Bi1 C1 Hf2 in #194 by HSE12s => calculated band gap 0.00 eV
(110) Al1 As3 In2 surface in #36, film thickness 4.1 Å by HSE06 => calculated band gap 2.74 eV